Calculations on a two-dimensional crystal of SnVSe4 with DFT-LDA yield an average nearest-neighbor distance of 2.495 angstrom, an out-of-plane distance between the outermost atoms of 3.119 angstrom, an a of 3.403 angstrom, a unit-cell parameter b of 6.570 angstrom and an average V-site bond length (6 nearest neighbors) of 2.464 angstrom.
Calculations on NaCl-type cadmium(II) selenide with RPBE yield an enthalpy of formation of -0.4 eV per atom. In the lab, CdSe (α, P63mc) shows a formation enthalpy of -143.1 kJ/mol (298.15 K, selected value from second and third law evaluations, vapour pressure and EMF).
With GGA-PBEsol, we obtain for GeO2 in C2/c (+1% biaxial strain in the (001) plane) an a of 9.275 angstrom, a unit-cell parameter b of 5.014 angstrom, a unit-cell parameter c of 9.015 angstrom, a ρ_calc of 3.626 g/cm^3, an average nearest-neighbor distance of 1.738 angstrom and a shortest O–X distance (X in the first shell) of 1.723 angstrom. Measurements on unstrained GeO2 (phase not stated) find a density of 4.228 g/cm³ (given as specific gravity).
Calculations on TiSrN2 in No. 187 with GGA-PBEsol yield a mean atomic volume of 16 A^3/atom.
With HSE06@PBE, we obtain for AlBN2 in P3m1 a calculated smallest valence-to-conduction band gap at the same k-point of 3.003 eV.
With HSE, we obtain for K2ClBr in No. 12 ([100]–[010] shear strain: +6.75%) a calculated smallest valence-to-conduction band gap at the same k-point of 5.816 eV.
Calculations on FeCr3O6 in No. 146 (-3% (0001) biaxial strain, out-of-plane dimension fixed) with GGA-PBEsol yield a largest local magnetic moment (spin contribution) of 3.911 μB.
With MACE-MPA-0 (machine-learned potential), we obtain for CrMo2NbN4 in No. 164 a K0 of 385 GPa.
With r²SCAN+D3(BJ)-ATM, we obtain for Ag3InO2 in No. 166 (remark: without LO-TO splitting) a highest-frequency Γ mode without LO–TO splitting of 465 cm⁻¹.
Calculations on Sn2NiAu in No. 187 (-2.4% isotropic strain within the (0001) plane) with AM05 yield a mean density of states in a window of roughly ±0.2 eV centred on EF of 0.361 states/eV per atom, an E_strained − E_unstrained of 11.18 meV per atom and a mean biaxial stress (tension positive) of -3.900 GPa.
Calculations on Nb4Pb3Ba3S16 in No. 12 with GGA-PBE yield a harmonic mean of the directional hole effective masses of 1.403 m_e.
Calculations on GeBi2Sb2Te7 in No. 156 (+1.5% (0001) biaxial strain, out-of-plane dimension fixed) with DFT-LDA (remark: doubtful: the gap is so narrow that the bands may be inverted) yield a harmonic mean of the directional hole effective masses of 0.067 m_e.
With GGA-PBEsol, we obtain for Ti3SrBa2O9 in No. 65 (under uniaxial strain of -1.6% in the [100] direction) an E_strained − E_unstrained of 3.132 meV per atom and a uniaxial stress (tension positive) of -4.849 GPa.
With GGA-PBEsol, we obtain for TaLaBa2O6 in No. 25 an a of 4.048 angstrom, a unit-cell parameter b of 7.940 angstrom, a unit-cell parameter c of 5.508 angstrom, a ρ_calc of 6.476 g/cm^3, an average nearest-neighbor distance of 2.132 angstrom and a shortest La–X distance (X in the first shell) of 2.230 angstrom.
With GGA-PBEsol, we obtain for In5GaAs6 in P-4m2 an enthalpy of formation of -0.2 eV per atom.
Calculations on a two-dimensional crystal of molybdenum(IV) sulfide with r²SCAN yield a calculated smallest valence-to-conduction band gap at the same k-point of 1.766 eV.